Computed values

Within r2SCAN+rVV10, the (011) silver selenide surface (space group Pnma, orthorhombic) is found to have a surface energy of 0.64 J/m².

Within r2SCAN, the (111) AgInAl4Te8 surface (space group C2, monoclinic) is found to have a surface energy of 0.39 J/m².

The (011) surface of Sr2Zn3O5 (space group Immm) was studied in r2SCAN, where its surface energy equals 0.97 J/m².

Within r2SCAN, the (21-31) ordered Hf0.5Zr0.5 surface (space group P-6m2, hexagonal) is found to have a surface energy of 2.11 J/m².

Within r2SCAN, the (01-12) molybdenum trifluoride surface (space group R-3c, rhombohedral) (remark: may be polar) is found to have a surface energy of 1.01 J/m².

the (017) Sr3Ga8 surface (space group Immm, orthorhombic) was studied in r2SCAN, where its surface energy equals 0.82 J/m².

The (112) surface of Ta7W5 (space group P4/mmm) was studied in r2SCAN, where its surface energy equals 3.15 J/m².

Within r2SCAN+rVV10, the (010) Li2CdI4 surface (space group Pnma, orthorhombic) is found to have a surface energy of 0.24 J/m².

The (021) surface of ZnPt3O6 (space group Cmmm) was studied in r2SCAN, where its surface energy equals 1.36 J/m².

the (11-21) Lu6RhBi2 surface (space group P-62m, hexagonal) was studied in r2SCAN, where its surface energy equals 1.07 J/m².

Within r2SCAN, the (10-1) Ni5O6 surface (space group C2/m, monoclinic) is found to have a surface energy of 0.93 J/m².

the (212) Zr3In surface (space group P4/mmm, tetragonal) was studied in r2SCAN+rVV10, where its surface energy equals 1.85 J/m².

the (010) CaLaMgTaO6 surface (space group P21, monoclinic) was studied in r2SCAN, where its surface energy equals 1.45 J/m².

Within r2SCAN+rVV10, the (101) KSn4Te5 surface (space group C2/m, monoclinic) is found to have a surface energy of 0.27 J/m².

the (120) CaCr4C4 surface (space group I4/m, tetragonal) was studied in r2SCAN, where its surface energy equals 1.83 J/m².

Within r2SCAN, the (311) D03 Fe3Ga surface (space group Fm-3m, cubic) is found to have a surface energy of 1.92 J/m².

the (100) Cu2CdSiTe2Se2 surface (space group Fmm2, orthorhombic) was studied in r2SCAN, where its surface energy equals 0.49 J/m².

Within r2SCAN, the (11-26) surface of Si2BP (space group R3m) is found to have a surface energy of 1.03 J/m².

The (10-10) surface of Mg4CdTe5 (space group P3m1) was studied in r2SCAN+rVV10, where its surface energy equals 0.41 J/m².

Within r2SCAN, the (411) bcc hafnium surface (remark: perhaps lowered by a distortion) is found to have a surface energy of 1.67 J/m².

the (201) Ni5Ru2 surface (space group C2/c, monoclinic) was studied in r2SCAN, where its surface energy equals 2.17 J/m².

The (110) surface of Ba8HfTi7O24 (space group I4mm) was studied in r2SCAN+rVV10, where its surface energy equals 1.62 J/m².

the (111) B20 manganese monosilicide surface (space group P213, cubic) was studied in r2SCAN+rVV10, where its surface energy equals 2.37 J/m².

the (201) Mn2FeB2 surface (space group P4/mbm, tetragonal) was studied in r2SCAN, where its surface energy equals 2.62 J/m².

the (210) YbMgGe surface (space group Pnma, orthorhombic) was studied in r2SCAN, where its surface energy equals 0.93 J/m².

Within PBEsol, the (101) La4SnBi2 surface (space group I-42d, tetragonal) is found to have a surface energy of 0.90 J/m².

Within r2SCAN+rVV10, the (210) ordered In0.75Al0.25Sb surface (space group P-43m, cubic) is found to have a surface energy of 0.49 J/m².

The (011) surface of Sr2VCl6 (space group P21/c) was studied in r2SCAN, where its surface energy equals 0.31 J/m².

Within r2SCAN, the (111) Sc2TiIr5B2 surface (space group P4/mbm, tetragonal) is found to have a surface energy of 2.52 J/m².

Within r2SCAN, the (0001) surface of CaAl2Ge2O8 (space group P-3) is found to have a surface energy of 0.86 J/m².

the (110) Sr2SnSe4 surface (space group Ama2, orthorhombic) was studied in r2SCAN+rVV10, where its surface energy equals 0.43 J/m².

The (210) surface of Fe6BC (space group Pmc21) was studied in r2SCAN, where its surface energy equals 2.33 J/m².